{"formula": "amorphous InGaZnO_x (In/Ga/Zn molar ratio 2/3/1)", "case": "O atom (bonded to 3 In; 3.95 Å from the defect) at an O vacancy (charge +2; the missing O was bonded to 1 In and 2 Ga; nearest metals In at 2.2 Å, Ga at 2.2 Å, Ga at 2.3 Å, In at 3.4 Å and Zn at 3.4 Å)", "xc": "r2SCAN", "remark": "such values missed their lab check; a learned potential made the glass", "oxygen-17 quadrupolar coupling C_Q [MHz]": 5.33, "η (EFG)": 0.61}
{"formula": "MnCl2(10-14)", "case": "reaction Mn(PMe3)* + PMe3(g) → Mn(PMe3)2* at a top Mn atom (originally bonded to 5 Cl), 1.58 nm² cell", "xc": "ωB97M-V//r2SCAN+rVV10", "remark": "not checked against measurements; a state may be metastable", "reaction energy for uptake of the ligand [eV]": -0.60}
{"formula": "As₂Se₃", "sg": "C2/m", "case": "titanium interstitial (Tiᵢ)", "xc": "HSE06", "remark": "a lower state may be missing; the guest may have taken a host atom's site; this method missed its lab check on levels", "ZPL for capture of a valence-band hole (initial charge state +2) [eV]": 0.60}
{"formula": "bcc Mo Σ3 (111)[1-10] symmetric tilt grain boundary containing Cu solute", "case": "preferred interstitial site, areal solute density 1/0.69 nm⁻²", "xc": "r2SCAN", "remark": "this method missed its lab check", "segregation energy relative to a substitutional site in bulk Mo (negative = favorable segregation) [eV]": -0.74}